Simulation summary

DFT (PBEsol) predicts that dicobalt boride (Co2B) [I4/mcm] has a current-weighted electron mean free path at 300 K of 8.5 nm and a spin polarisation of the current towards the majority spin of 78 %. r²SCAN + SOC gives conduction electrons in SrZnSi [P63/mmc] (remark: The undoped crystal's own electrons and holes change the coefficient by 10 μV/K or more up to 10²¹ per cm³ at 300 K, up to 10²¹ at 600 K and up to 10²¹ at 900 K, and the second set's often at heavier doping and lower temperature too. Those values hang on the overlap, and on giving electrons and holes the same relaxation time. r2SCAN can close a real gap. HSE06 gives these bands no gap) a Seebeck coefficient at 600 K and a carrier concentration of 1e+18 cm⁻³ of -11 μV/K, a Seebeck coefficient at 600 K and a carrier concentration of 1e+19 cm⁻³ of -11 μV/K, a Seebeck coefficient at 600 K and a carrier concentration of 1e+20 cm⁻³ of -13 μV/K and a Seebeck coefficient at 600 K and a carrier concentration of 1e+21 cm⁻³ of -25 μV/K. r2SCAN meta-GGA predicts that ZnGa2SiAs4 [I-42m] has an εs of 13.2. r2SCAN meta-GGA gives La3SiN4F [Pnma] (300 K) a lattice thermal conductivity along the a axis of 2.8 W/(m·K), a LTC along the b-axis of 2.3 W/(m·K) and a lattice thermal conductivity along [001] of 2.2 W/(m·K). r2SCAN meta-GGA gives tribarium tungstate (Ba3WO6) [P21/c] an electron Fröhlich coupling constant of 2.93, a polaron binding energy for electrons of 176 meV, an electron polaron mass of 1.5 mₑ and an average ħω_LO of 58 meV. r²SCAN+U and HSE06 predicts that Ni3VO4(AsO4) [C2/m] has an ion-clamped dielectric constant of 4.27, a lattice contribution to the permittivity ε_latt of 4.34, a refractive index of 2.07, an optical anisotropy Δn of 0.029, a reflectance in the transparent region below the gap of 0.121 and an electronic polarizability αe of 17.2 Å³ per formula unit. r²SCAN+U predicts that Fe2In2O7 [Fd-3m] has a phonon free energy at 50 K of 57 meV per atom, a phonon free energy at 100 K of 55 meV per atom, a phonon free energy at 200 K of 44 meV per atom, a phonon free energy at 298 K of 25 meV per atom, a phonon free energy at 600 K of -72 meV per atom and a phonon free energy at 1000 K of -257 meV per atom. r2SCAN meta-GGA predicts that Ag3Mg4F12 [Im-3] (remark: may be too low, without LO-TO splitting) has an upper limit of the phonon spectrum of 513 cm-1. r²SCAN + SOC gives conduction electrons in ZnBeSe2 [P-4m2] a max. power factor/τ (Seebeck magnitude ≥ 100 μV/K, T = 300 K) of 7.5 ×10¹⁰ W/(m K² s) and a max. power factor/τ (Seebeck magnitude ≥ 100 μV/K, T = 600 K) of 39 ×10¹⁰ W/(m K² s). r²SCAN + SOC gives holes in Au4SnP10 [R3m] (remark: The undoped crystal's own electrons and holes change the coefficient by 10 μV/K or more up to 10²⁰ per cm³ at 300 K, up to 10²⁰ at 600 K and up to 10²¹ at 900 K, and the second set's often at heavier doping and lower temperature too. Those values, of which some even have their sign reversed, hang on the overlap, and on giving electrons and holes the same relaxation time. r2SCAN can close a real gap. HSE06 gives these bands no gap) a Seebeck coefficient at 300 K and a carrier concentration of 1e+18 cm⁻³ of 0 μV/K, a Seebeck coefficient at 300 K and a carrier concentration of 1e+19 cm⁻³ of 1 μV/K, a Seebeck coefficient at 300 K and a carrier concentration of 1e+20 cm⁻³ of 4 μV/K and a Seebeck coefficient at 300 K and a carrier concentration of 1e+21 cm⁻³ of 35 μV/K. r2SCAN meta-GGA predicts that Pb3Ti2O7 [I4/mmm] has an average volume per atom of 13.3 Å3/atom. r²SCAN+U gives CuFeAsO6 [C2/c] (remark: without LO-TO splitting) a maximum zone-center phonon frequency (no LO-TO splitting) of 710 cm-1. r²SCAN+U gives CaFe3O5 [Cmcm] a mean on-site interatomic force constant (IFC) for Ca of 148 N/m, a mean on-site interatomic force constant (IFC) for Fe of 207 N/m and a mean on-site interatomic force constant (IFC) for O of 170 N/m. r²SCAN + SOC predicts that TaMoN [P4/nmm] (remark: The undoped crystal's own electrons and holes change the coefficient by 10 μV/K or more up to 10²¹ per cm³ at 300 K, up to 10²¹ at 600 K and up to 10²¹ at 900 K, and the second set's often at heavier doping and lower temperature too. Those values hang on the overlap, and on giving electrons and holes the same relaxation time. r2SCAN can close a real gap. HSE06 gives these bands no gap) has a Seebeck coefficient Sa of the undoped material at 300 K of 2 μV/K, a Seebeck coefficient Sa of the undoped material at 600 K of 5 μV/K, a Seebeck coefficient Sa of the undoped material at 900 K of 8 μV/K, a thermoelectric power of the undoped crystal parallel to the c axis at 300 K of -4 μV/K, a thermoelectric power of the undoped crystal parallel to the c axis at 600 K of -7 μV/K and a thermoelectric power of the undoped crystal parallel to the c axis at 900 K of -10 μV/K. r2SCAN meta-GGA predicts that BaCa2V2O8 [R-3] has a vibrational frequency with the highest IR intensity of 770 cm-1, an IR intensity of the most intense mode of 4446 km/mol, a summed IR intensity ΣI_IR of 9307 km/mol and a highest infrared-active longitudinal optical mode frequency of 936 cm-1. r2SCAN meta-GGA predicts that SRO (SrRuO3) [Pnma] has an average vibrational frequency of the strontium atoms of 134 cm-1, an average vibrational frequency of the ruthenium atoms of 241 cm-1 and an average vibrational frequency of the oxygen atoms of 383 cm-1. r2SCAN meta-GGA gives MgPdTeO6 [P-31c] (600 K) a κ_lat of 7.6 W/(m·K), an isotopically pure lattice thermal conductivity of 7.7 W/(m·K), a lattice contribution to the thermal conductivity with 100 nm grains of 5.6 W/(m·K), a thermal diffusivity α (lattice only) of 2.3 mm²/s, a constant-volume heat capacity of 3.36 MJ/(m³ K) and a heat-capacity-weighted phonon–phonon linewidth in per cent of frequency of 2.1. HSE06 hybrid DFT gives YCrSeO6 [P-31c] an ion-clamped dielectric constant of 3.93, a refractive index of 1.98, an optical anisotropy Δn of 0.168, a reflectance in the transparent region below the gap of 0.109 and an electronic polarizability αe of 12.2 Å³ per formula unit. r²SCAN + SOC predicts that holes in Mg2PN3 [Cmc21] has a Seebeck coefficient at 900 K and a carrier concentration of 1e+18 cm⁻³ of 760 μV/K, a Seebeck coefficient at 900 K and a carrier concentration of 1e+19 cm⁻³ of 562 μV/K, a Seebeck coefficient at 900 K and a carrier concentration of 1e+20 cm⁻³ of 366 μV/K and a Seebeck coefficient at 900 K and a carrier concentration of 1e+21 cm⁻³ of 184 μV/K. r2SCAN meta-GGA predicts that Cu2ScO4 [C2/c] (remark: without LO-TO splitting) has a maximum zone-center phonon frequency (no LO-TO splitting) of 680 cm-1. r2SCAN meta-GGA gives KYbSiS4 [P21] (remark: may be too low, without LO-TO splitting) an upper limit of the phonon spectrum of 561 cm-1. r²SCAN+rVV10 predicts that SnN2S2 [C2/m] has an average vibrational frequency of the tin atoms of 142 cm-1, an average vibrational frequency of the nitrogen atoms of 464 cm-1 and an average vibrational frequency of the sulfur atoms of 248 cm-1. HSE06 + SOC predicts that BaAg2SiSe4 [I222] has an intrinsic a-axis conductivity normalised by the relaxation time τ at 600 K of 2e-05 ×10¹⁸ per Ω m s, an intrinsic a-axis conductivity normalised by the relaxation time τ at 900 K of 0.0020 ×10¹⁸ per Ω m s, an intrinsic b-axis conductivity normalised by the relaxation time τ at 600 K of 1.5e-05 ×10¹⁸ per Ω m s, an intrinsic b-axis conductivity normalised by the relaxation time τ at 900 K of 0.0015 ×10¹⁸ per Ω m s, an undoped electrical conductivity over relaxation time along the c axis at 600 K of 9.5e-06 ×10¹⁸ per Ω m s and an undoped electrical conductivity over relaxation time along the c axis at 900 K of 0.00098 ×10¹⁸ per Ω m s. r2SCAN meta-GGA predicts that LaZn2PN4 [I-42m] has an average ħω_LO of 67 meV.